| Compound | Symmetry | Case | Theory | Remark | Result |
|---|---|---|---|---|---|
| Ni | Fm-3m | Mn substituting for Ni, 12.5% Mn | r²SCAN | - | average DOS within approximately ±0.4 eV of the Fermi level 0.912 states/eV per atom; spin polarization near E_F -65.31 %; total spin magnetic moment of the cell 8.168 μ_B; maximum spin magnetic moment on a single atom 3.544 μ_B |
| α-SnO | - | - | PBE+D3(BJ) | - | average DOS within approximately ±0.4 eV of the Fermi level 0.044 states/eV per atom |
| WMo3 | P4/mmm | neutral Mo-on-W antisite, 32-atom cell | r²SCAN | - | average DOS within approximately ±0.4 eV of the Fermi level 0.551 states/eV per atom |
| TaSiC2 | R3m | neutral vacancy on the C sublattice (next to 3 Si and 1 Ta), 28 atoms per supercell | PW91 | - | average DOS within approximately ±0.4 eV of the Fermi level 0.350 states/eV per atom |
| Th2GaH4 | I4/mcm | - | r²SCAN | - | average DOS within approximately ±0.4 eV of the Fermi level 0.224 states/eV per atom |
| RbWO3 | Pm-3m | - | GGA-PBEsol | - | average DOS within approximately ±0.4 eV of the Fermi level 0.203 states/eV per atom |
| NbWCN | Pmma | - | GGA-PBE | - | average DOS within approximately ±0.4 eV of the Fermi level 0.248 states/eV per atom |
| AuCuSn2 | P3m1 | Bi on the Sn site (site 2 of 6), 16.7% Bi doping | LAK | doubtful | average DOS within approximately ±0.4 eV of the Fermi level 0.380 states/eV per atom |